Computed values

r2SCAN+rVV10 gives a substrate-free Hf0.5Zr0.5O2 film with a thickness of 8 cation layers, cut parallel to the (101) plane of the polar Pca21 crystal (c as the polar axis, Hf and Zr alternating plane by plane, 1 O removed from each face of the 37 Å² slab cell with 2 Cl added for each one) (remark: not checked against measurements; it may have no barrier to the lower form; only metastable) a mean cation–anion bond length in cation layer 7 (numbered from the positively polarized face) of 2.120 Å and a mean cation–anion bond length in cation layer 8 (numbered from the positively polarized face) of 2.175 Å.